Simulation summary

Within r²SCAN-D4//PBE0-D3(BJ), the gas-phase reaction SbF3 + H2O → SbF2(OH) + HF (remark: not checked against measurements) is found to have a reaction enthalpy at 298 K of 30.1 kJ/mol.
a 0°-aligned HfSe2-on-ZrSe2 heterobilayer shifting laterally from AbC AbC to AbC BcA registry (stacking listed bottom to top, anions in uppercase, layers strained to a common in-plane lattice constant) was studied in LDA (remark: not checked against measurements), where its lattice constant equals 3.691 Å.
gaseous CoCl2(tmeda) (name: dichloro(tetramethylethylenediamine)cobalt) was studied in binary-encounter-Bethe (BEB) theory on Hartree-Fock orbitals with an ωB97M-V threshold (remark: not checked against measurements; Hartree-Fock's electronic state may differ from DFT's), where its total electron-impact ionization cross section at 70 eV equals 27.6 Å², its total electron-impact ionization cross section at 100 eV equals 27.3 Å², its total electron-impact ionization cross section at 200 eV equals 22.3 Å², its total electron-impact ionization cross section at 500 eV equals 13.5 Å² and its total electron-impact ionization cross section at 1000 eV equals 8.26 Å².
a freestanding Hf0.5Zr0.5O2 membrane with (101) faces and 5 cation layers, derived from the tetragonal P42/nmc polymorph (Miller indices referred to a 3.6 × 3.6 × 5.2 Å cell, alternating Hf and Zr planes, under +3% biaxial strain, clean surfaces) was studied in one-shot HSE06 on r²SCAN+rVV10 orbitals and geometries (remark: this method missed its lab check; it may have no barrier to the lower form; only metastable; the k-mesh can miss a band edge), where its ionisation energy (from the bulk band edge, polarization's positive face) equals 8.06 eV and its ionisation energy (from the bulk band edge, polarization's negative face) equals 8.17 eV.
hydrogen interstitial (H_i) in a-In-Ga-Zn-O with In:Ga:Zn = 2:1:2 (161-atom model no. 4) was studied in HSE06 (remark: a learned potential made the glass; not checked against measurements; the RPA puts such levels lower in energy; corrected for the glass's own relaxation), where its transition level below conduction band (+1/-1, between each charge's most stable site, counting only the hydride at -1) equals -1.17 eV and its transition level below conduction band (+1/-1, between each charge's most stable site) equals -0.78 eV.
Rh_Ti in tetragonal perovskite BaTiO3 was studied in r²SCAN (remark: the perfect host is probably unstable at 0 K; the spin is unsure), where its unpaired electrons (charge +2) equals 3, its unpaired electrons (charge +1) equals 2, its unpaired electrons (charge 0) equals 1, its unpaired electrons (charge -1) equals 0.0, its unpaired electrons (charge -2) equals 1 and its local moment on the Rh atom (charge +2, in its PAW sphere) equals 1.39 μB.
Within rev-vdW-DF2, the reaction Ti(CH3)2Cp2* → Ti(cyclo[CCHCHCHCH])(CH3)2(Cp)* + H* on Al-terminated Al3Ti(110) precovered with 2.7 CH3CH(CH2)CH3 per nm² (slab cell with a surface area of 1.87 nm²) (remark: this method missed its lab check on clean surfaces' barriers; the barrier may be too high, as the path starts above the reactants' lowest state) is found to have an energy of the transition state relative to the gas-phase reactant of 0.76 eV.
Within ωB97M-V/C-PCM//B3LYP-D4, the transformation of Si(NH2)3(NHSiF3) plus H3PO4 into SiF3(NH2) plus Si(NH2)3(OP(O)(OH)2) under aqueous conditions (1 M undissociated species in pure water, implicit solvent only) (remark: checked against only a few measurements) is found to have a Gibbs energy of reaction at 25 °C of -64.0 kJ/mol.